Simulation summary

Formula	Case	Theory	Remark	Change from the bulk in the spacing between cation layers 2 and 3 (counted from the surface, mean of both faces) [%]	Change from the bulk in the spacing between cation layers 3 and 4 (counted from the surface, mean of both faces) [%]	Change from the bulk in the spacing between cation layers 4 and 5 (counted from the surface, mean of both faces) [%]
freestanding HfO2 membrane with (112) faces and 8 cation layers, derived from the tetragonal P42/nmc polymorph	orientation given for a 3.6 × 3.6 × 5.2 Å bulk cell, each surface with 1 NH in place of 1 O per 36 Å²	r²SCAN+rVV10	not checked against measurements; it may have no barrier to the lower form; only metastable	4.8	0.4	0.0